Calculated properties

DFT-r2SCAN gives CrN2 in P63/mmc an atomic volume of 7.8 Å³ per atom.